First-principles data

| formula | space group | theory | remark | result |
|---|---|---|---|---|
| rubidium lithium scandium fluoride (Rb$_{2}$LiScF$_{6}$) | Fm$\bar{3}$m, #225 | hybrid DFT (HSE06) | - | calculated direct band gap 9.42 eV; density 3.79 g cm⁻³; E$_{compound}$ − E$_{competing}$ phases 6 meV atom⁻¹ |
| rubidium tin sulfide (RbSnS$_{2}$) | R$\bar{3}$m, #166 | DFT (r2SCAN) | the magnetic order is undecided | net spin moment 0.04 μB per atom |